Simulation summary

PBEsol on rescaled RPBE geometries run on Co (P63/mmc), ferromagnetic finished: net spin moment = 1.56 μB/atom; vs experiment: Co (close-packed cubic, Fm-3m): saturation moment per atom = 1.7 μB
RPBE run on Ni (Fm-3m), ferromagnetic state finished: net spin moment = 0.66 μB/atom; vs experiment: saturation moment per atom = 0.604 μB (fcc, 0 K)